Computed values

| crystal | space group | system | theory | remark | three-axis-averaged transverse orbital Δρ/ρ(0) at Bℓ = 100 T nm (ℓ the mean free path) [%] | three-axis-averaged transverse orbital Δρ/ρ(0) at Bℓ = 1000 T nm (ℓ the mean free path) [%] | orbital Δρ∥/ρ0 averaged over three axes at Bℓ = 100 T·nm [%] | orbital Δρ∥/ρ0 averaged over three axes at Bℓ = 1000 T·nm [%] |
|---|---|---|---|---|---|---|---|---|
| hexagonal yttrium rhodium silicide YRh₂Si | P6₃/mmc | r2SCAN structure | LAK + Boltzmann transport with a constant mean free path | not checked against measurements | 5.5 | 89 | 2.7 | 27 |